First-principles data

Compound	Case	Theory	Remark	Electron work function [eV]
clean ruthenium (10-10) surface	full inhibitor layer of aniline (bound by aniline → C6H6N* + ½ H2), 0.92 nm² supercell, coverage of 3.3 molecules/nm²	r2SCAN+rVV10	this form may be reached only by further steps	3.46
clean rhodium (111) surface	inhibitor layer of aniline (bound by aniline → C6H6N* + ½ H2), 0.99 nm² supercell, coverage of 1.0 molecules/nm²	r2SCAN+rVV10	-	4.36